Calculated properties

thermal TiCl4–SiH2I2 ALD cycle for TiSi2 on the Si/Ti-terminated (131) face of C54-TiSi2 (a < b < c), doses: 10 Pa for 2 s then 100 Pa for 10 s, with 5 s purges by a mean-field microkinetic model on RPBE//rev-vdW-DF2 (worse than guessing on published processes) (remark: this model missed its lab check; some by-products' volatility is assumed; a dose's limit may be the assumed depth at some temperatures) → bottom of the ALD process temperature window, scan of 50–400 °C 350 °C, upper temperature limit of the ALD window (scanned from 50 to 400 °C) 400 °C
thermal Ir ALD process (precursor: Ir(CH2CHCHCH2)(C5H5), reactant: H2O, substrate: Ir(100)), doses: 10 Pa for 2 s then 100 Pa for 10 s, with 5 s purges by a mean-field microkinetic model on rev-vdW-DF2 (worse than guessing on published processes) (remark: this model missed its lab check; the model has no sink for the precursor's carbon, so any that stays limits growth; rests on which adsorbates are assumed to crowd each other; the precursor may go on decomposing, so the real window may end far lower; the film may be impure) → bottom of the ALD process temperature window, scan of 50–400 °C 225 °C
Cu(hfac)2/Zn(C2H5)2 thermal ALD of Cu on Cu(111), doses: 10 Pa for 2 s then 100 Pa for 10 s, with 5 s purges, hfac: hexafluoroacetylacetonate by a mean-field microkinetic model on rev-vdW-DF2 (worse than guessing on published processes) (remark: this model missed its lab check; the window may not be saturated; the precursor already loosens a ligand as it lands; the model has no sink for the precursor's carbon, so any that stays limits growth; the film may be impure) → bottom of the ALD process temperature window, scan of 50–400 °C 50 °C